DFT results

According to DD-r2SCAN, Mg on Al's site next to Si on Al's site in θ-Al2O3 (C2/m) (in its lowest form at each charge) (remark: the pair may not be bound; not checked against measurements) has a lowest eigenvalue of the elastic dipole tensor in charge state -2, with the Fermi level at the VBM (positive for lattice expansion) of 3.9 eV, an elastic dipole tensor, middle principal component, q = -2, E_F at VBM, positive if the defect expands the lattice of 12.7 eV and a maximum principal elastic dipole, charge -2, E_F − E_VBM = 0 (positive for expansion) of 21.8 eV. At the DD-r2SCAN level, a vacancy–S defect pair (V_N–S_N) in wurtzite AlN (most favourable atomic arrangement for each defect charge) (remark: not checked against measurements) shows a lowest eigenvalue of the elastic dipole tensor in charge state +1, with the Fermi level at the VBM (positive for lattice expansion) of 9.2 eV, an elastic dipole tensor, middle principal component, q = +1, E_F at VBM, positive if the defect expands the lattice of 15.0 eV and a maximum principal elastic dipole, charge +1, E_F − E_VBM = 0 (positive for expansion) of 23.8 eV. According to r2SCAN, a Sc–Nb defect pair (Sc_Hf–Nb_Hf) in monoclinic HfO2 (No. 14) (most favourable atomic arrangement for each defect charge) (remark: the supercell may bias an open shell's anisotropy; not checked against measurements) has a lowest eigenvalue of the elastic dipole tensor in charge state -1, with the Fermi level at the VBM (positive for lattice expansion) of -3.8 eV, an elastic dipole tensor, middle principal component, q = -1, E_F at VBM, positive if the defect expands the lattice of -1.3 eV and a maximum principal elastic dipole, charge -1, E_F − E_VBM = 0 (positive for expansion) of 2.7 eV. At the DD-r2SCAN level, a Pt–B defect pair (Pt_Si–B_Si) in diamond cubic Si (No. 227) (most favourable atomic arrangement for each defect charge) shows a lowest eigenvalue of the elastic dipole tensor in charge state +1, with the Fermi level at the VBM (positive for lattice expansion) of -11.8 eV, an elastic dipole tensor, middle principal component, q = +1, E_F at VBM, positive if the defect expands the lattice of -11.8 eV and a maximum principal elastic dipole, charge +1, E_F − E_VBM = 0 (positive for expansion) of -11.5 eV. According to HSE06, a Sn–N defect pair (Sn_Si–N_O) in alpha-quartz SiO2 (most favourable atomic arrangement for each defect charge) (remark: not checked against measurements) has a lowest eigenvalue of the elastic dipole tensor in charge state -1, with the Fermi level at the VBM (positive for lattice expansion) of -1.1 eV, an elastic dipole tensor, middle principal component, q = -1, E_F at VBM, positive if the defect expands the lattice of 3.3 eV and a maximum principal elastic dipole, charge -1, E_F − E_VBM = 0 (positive for expansion) of 8.0 eV. According to DD-r2SCAN, a C–P defect pair (C_i–P_Si) in 4H-SiC (most favourable atomic arrangement for each defect charge) (remark: not checked against measurements) has a lowest principal elastic dipole moment at charge 0 (positive sign: defect expands the lattice) of 1.8 eV, a second-largest principal component of the elastic dipole tensor for charge state 0 (positive if the defect expands the lattice) of 4.9 eV and a maximum eigenvalue of the elastic dipole tensor P_ij for q = 0 (positive = expansive) of 36.2 eV.